Q: What does DFT-LDA give for AlB2 in P6/mmm (+1.2% uniaxial strain along [11-20])?
A: The density of states within about 0.2 eV of the Fermi level is 0.122 states/eV per atom, the energy relative to the unstrained cell is 2.102 meV/atom and the uniaxial stress, positive in tension is 6.737 GPa.

Q: What does optB88-vdW give for B20 PtAl in P213 (+0.75% shear strain between [110] and [001])?
A: The density of states within about 0.2 eV of the Fermi level is 0.221 states/eV per atom, the energy relative to the unstrained cell is 0.185 meV/atom and the shear stress is 0.527 GPa.